* rhombohedral Ba2 Mg2 Sb2 Te1 (R3̄m): hybrid DFT (HSE06) computed band gap 1.5 eV
* monoclinic Mo2 O9 Zn3 (P2₁/m), In substituting for Zn: the study of a defect in HSE06 (with r2SCAN's lattice and size correction) defect's deepest level by HSE06, from the nearer band edge 0.91 eV, In's donor level below the conduction-band bottom, by HSE06 0.91 eV
* tetragonal I6 Li2 Zr1 (P4₂/mnm): HSEsol volume 34 Å³/atom
* monoclinic Bi11 Cu12 Gd1 S36 Sr12 (Pm): DFT (r2SCAN) (remark: the magnetic order is undecided) largest atomic moment 6.96 μB, magnetisation 0.05 T, lead of parallel spins over the best other order 0.0 meV per magnetic atom